Simulation summary

Within scalar-relativistic r²SCAN, an isolated pair of neutral V and Hf atoms (lowest electronic state found, spin-unrestricted) is found to have a S² expectation value at an internuclear distance of 0.7 Å of 0.75, a S² expectation value at an internuclear distance of 0.8 Å of 0.75, a S² expectation value at an internuclear distance of 0.9 Å of 0.75, a S² expectation value at an internuclear distance of 1 Å of 0.75, a S² expectation value at an internuclear distance of 1.1 Å of 0.76 and a S² expectation value at an internuclear distance of 1.2 Å of 0.75.
Within r²SCAN+rVV10, a substrate-free ZrO2 film 6 cation layers thick, cut parallel to the (001) plane of the monoclinic P21/c crystal (under -3% biaxial strain, clean surfaces) (remark: not checked against measurements; the k-mesh can miss a band edge) is found to have a mean electron affinity χ of the two faces, referenced to the bulk conduction band minimum of 3.49 eV.
Ga3Pd5 (Pbam, #55) (after r2SCAN structural relaxation, unit cell with c < a < b) was studied in LAK + Boltzmann transport with a constant relaxation time (remark: the same calculation in r2SCAN missed its lab check on Hall coefficients for a constant mean free path; a component's sign depends on the scattering that is assumed), where its 295 K ordinary Hall coeff. (low field, B along a, − for electrons, + for holes) equals 0.525 ×10⁻¹⁰ m³/C, its ordinary low-field Hall coefficient R_H for B ∥ b at 295 K (negative for electrons) equals 0.213 ×10⁻¹⁰ m³/C, its low-field ordinary Hall coeff. (295 K, B ∥ c, n-type negative) equals -1.32 ×10⁻¹⁰ m³/C and its ordinary Hall effect (OHE) coefficient averaged over orientations at 295 K (weak field, negative for electrons) equals -0.195 ×10⁻¹⁰ m³/C.
Within r2SCAN, a Zn atom (bonded to 5 O; 3.60 Å from the defect) at an O vacancy holding one H (charge +1; as H on metal; the missing O was bonded to 1 In and 3 Zn; nearest metals Zn at 1.9 Å, In at 2.1 Å, Zn at 2.3 Å, Zn at 2.8 Å and Zn at 3.2 Å) in amorphous In-Zn oxide (In:Zn = 1:3) (remark: not checked against measurements; a learned potential made the glass; without the cell's charged background, about 0.2 eV higher per unit of positive charge; with the core hole its sign may differ) is found to have an initial-state Zn 1s binding energy relative to the average for zinc in the defect-free film of -0.25 eV and an initial-state chemical shift of the Zn 1s XPS binding energy from the same atom's defect-free value of -0.08 eV.
dissociation of adsorbed AlCl2I into AlCl2* and I* on Al-terminated θ-CuAl2(001) was studied in harmonic transition-state theory on optB88-vdW//rev-vdW-DF2 (remark: the same calculation in rev-vdW-DF2 missed its lab check on barriers), where its log10(k_1/s⁻¹), forward step, T = 200 °C equals 9.2, its log10(k_1/s⁻¹), forward step, T = 300 °C equals 9.8, its log10(k_1/s⁻¹), forward step, T = 400 °C equals 10.2, its log10 of the site-normalized backward rate constant in s⁻¹ at unit coverages, 300 °C equals 10.0 and its log10 of the fraction of gas-phase collisions with the surface that lead to reaction at 300 °C equals 0.0.
Within optB88-vdW//rev-vdW-DF2, Co(CH3C(O)CHC(CH2)O)(acac)* → Co(acac)* + CH3C(O)CHC(CH2)O* on the Co/Si-terminated CoSi(100) surface (acac: acetylacetonate) (remark: this method puts whole depositions too far uphill) is found to have a reaction energy relative to isolated adsorbed species, without coadsorbate interactions of -0.71 eV.
decomposition of surface-bound cyclo[CH(SiCl)CHCHCHCH] to surface cyclopentadienyl and surface SiCl on Mo3Si(110) terminated by Si was studied in optB88-vdW//rev-vdW-DF2 (remark: not checked against measurements), where its reaction energy relative to isolated adsorbed species, without coadsorbate interactions equals 0.07 eV.
Within DD-r²SCAN, Y on Sn's site in rutile SnO2 (P42/mnm) (in its lowest form at each charge) (remark: not checked against measurements) is found to have a min eig(P_ij), elastic dipole tensor, q = -1, E_F − E_VBM = 0 (positive for expansion) of 10.2 eV, a middle eigenvalue of the elastic dipole tensor, charge state -1, E_F at the valence band maximum (positive for lattice expansion) of 17.6 eV and a P_1 in the -1 charge state for E_F = E_v (elastic dipole principal values ordered P_1 ≥ P_2 ≥ P_3, positive for dilatation of the crystal) of 17.8 eV.
An O atom (in Cl3H3HfO4Ta; bonded to H, Ta and Hf) of the adsorbed product of the step Ta-O-H* + HfCl4 → Ta-O-HfCl3* + HCl (earlier: TaCl5 binds at O-H and loses Cl as HCl, then H2O replaces the grafted group's Cl with OH, releasing HCl (four times)) on silanol-terminated SiO2 (α-cristobalite, (101) face) with 4.9 single ≡Si–OH sites per nm² (adsorbed at a surface density of 0.61 × 10¹⁴ per cm²) was studied in r²SCAN on r²SCAN+rVV10 geometries (remark: the product may have lower forms), where its ground-state QTAIM charge of O equals -1.27 e, its atoms-in-molecules (AIM) charge on O with the core vacancy present and its charge counted equals -0.96 e and its Bader electrons gained by the adsorbate upon core-hole creation (overestimates the charge transfer) equals 0.16.
Within ωB97M-V//PBE0-D3(BJ), the gas-phase reaction Al(OiPr)3 → Al(OiPr)2 + OiPr (remark: not checked against measurements) is found to have an enthalpy of bond dissociation at 298 K of 494.5 kJ/mol, a ΔG_rxn at 298 K and 1 bar of 431 kJ/mol, a ΔG_rxn at 500 K and 1 bar of 385 kJ/mol and a ΔG_rxn at 700 K and 1 bar of 339 kJ/mol.
Tricarbonyl(trimethylenemethane)ruthenium adsorbed on a full inhibitor layer of acetylacetone (enol) (bound by Hacac → C5H7O2* + ½ H2; 2.7 per nm²) on bare Cu(111) (1.48 nm² cell) was studied in r²SCAN+rVV10 (remark: it binds more strongly between the inhibitors), where its d_min(O_molecule–H_inhibitor) equals 2.49 Å, its height of the precursor's Ru relative to the undisturbed layer's topmost non-H atom equals 3.5 Å and its net charge of the adsorbed molecule by Bader charge analysis equals -0.02 e.
Within RPBE, Ru/Pt(111) (single adatom) (remark: the same calculation in r2SCAN+rVV10 missed its lab check on barriers) is found to have an E_d (hopping, easiest direction) of 0.246 eV.